Task: estimate the BEEF-vdW result for Ag₈In₃ [C2/m] (under +3.6% shear between [100] and [010]).
Answer: density of states within about 0.4 eV of the Fermi level 0.281 states/eV per atom